Computed values

orthorhombic copper manganese chromium sulfide (CuMnCrS4) in Imma / r²SCAN / rms displacement along one axis at 0 K (Cu): 0.046 Å / rms displacement along one axis at 0 K (Mn): 0.041 Å / rms displacement along one axis at 0 K (Cr): 0.041 Å / rms displacement along one axis at 0 K (S): 0.048 Å
trigonal AlSiCN in P3m1 / r²SCAN / rms displacement along one axis at 0 K (Al): 0.042 Å / rms displacement along one axis at 0 K (Si): 0.039 Å / rms displacement along one axis at 0 K (C): 0.047 Å / rms displacement along one axis at 0 K (N): 0.047 Å
monoclinic KSmP2S6 in P21 / r²SCAN / rms displacement along one axis at 0 K (K): 0.070 Å / rms displacement along one axis at 0 K (Sm): 0.038 Å / rms displacement along one axis at 0 K (P): 0.048 Å / rms displacement along one axis at 0 K (S): 0.057 Å
KNaS in Pnma / r²SCAN / rms displacement along one axis at 0 K (K): 0.065 Å / rms displacement along one axis at 0 K (Na): 0.070 Å / rms displacement along one axis at 0 K (S): 0.059 Å
trigonal calcium cadmium arsenide (CaCd2As2) in P-3m1 / r²SCAN / rms displacement along one axis at 0 K (Ca): 0.056 Å / rms displacement along one axis at 0 K (Cd): 0.044 Å / rms displacement along one axis at 0 K (As): 0.043 Å
orthorhombic K2HgCl4·H2O in Pbam / r²SCAN / rms displacement along one axis at 0 K (K): 0.068 Å / rms displacement along one axis at 0 K (Hg): 0.048 Å / rms displacement along one axis at 0 K (O): 0.089 Å / rms displacement along one axis at 0 K (H): 0.152 Å / rms displacement along one axis at 0 K (Cl): 0.067 Å
filled skutterudite ThRu4P12 / r²SCAN / rms displacement along one axis at 0 K (Th): 0.033 Å / rms displacement along one axis at 0 K (Ru): 0.029 Å / rms displacement along one axis at 0 K (P): 0.042 Å
orthorhombic silver chromium hafnium sulfide (AgCrHfS4) in Imma / r²SCAN / rms displacement along one axis at 0 K (Ag): 0.046 Å / rms displacement along one axis at 0 K (Cr): 0.043 Å / rms displacement along one axis at 0 K (Hf): 0.037 Å / rms displacement along one axis at 0 K (S): 0.049 Å